Computed values

Crystal  Space group  System  Functional  Remark  Average DOS within approximately ±0.2 eV of the Fermi level [states/eV per atom]
(001)-oriented Mn4ScP2 surface  #136  9.1 Å film  DFT (PBEsol)  doubtful  0.853
(110)-oriented W5As4 surface  #87  20.3 Å film  r2SCAN+SOC  -  0.420